Calculated properties

At the DFT (r2SCAN) level, La2Ir3CuZn4 in P-4m2 shows a formation energy per atom of -0.46 eV atom⁻¹.